Calculated properties

crystal & space group & measured & theory & formation energy per atom [eV per atom] \\
\hline
Gd3Mg2Sb3O14 & R-3m & - & r²SCAN & -2.67 \\
trigonal cesium barium chromium chloride (CsBaCrCl6) & P312, #149 & - & r2SCAN+U+rVV10 & -2.05 \\
cubic palladium platinum silver antimonide (PdPtAgSb) & F-43m, #216 & - & r²SCAN & -0.22 \\
hexagonal K-Ba-Hg compound KBaHg6 & P-6m2, #187 & - & r²SCAN & -0.37 \\
La3GaAl3 & C2/m & - & r²SCAN & -0.50 \\
Na2TlCaF8 & Pmmm & - & r²SCAN & -2.70 \\
Ti2TaW6 & C2/m & - & r²SCAN & -0.06 \\
cubic calcium silver fluoride (Ca4Ag3F12) & Im-3, #204 & - & r²SCAN & -3.06 \\
tetragonal Ti-Ir-Pd compound TiIr2Pd & P4/mmm, #123 & - & r²SCAN & -0.66 \\
monoclinic cobalt manganese scandium oxide (CoMnSc2O6) & P2_1/c, #14 & - & r2SCAN+U & -2.78 \\
monoclinic Ag6 S2 Se1 & C2/m, #12 & - & r²SCAN & -0.04 \\
rhombohedral Sr-Ni-Cu compound Sr2Ni5Cu12 & R-3m, #166 & - & r²SCAN & -0.01 \\
hexagonal Zr-Au-Zn compound ZrAuZn & P-6m2, #187 & - & r²SCAN & -0.50 \\
tetragonal Hf-Zr-Pt compound HfZrPt & P4/mmm, #123 & - & r²SCAN & -0.79 \\
hexagonal ordered Ti2Sn0.5Si0.5N & P-6m2, #187 & - & r²SCAN & -1.22 \\
CeMg & P4/mmm & CeMg (β, Pm-3m): formation enthalpy -16 kJ/mol & r²SCAN & -0.02 \\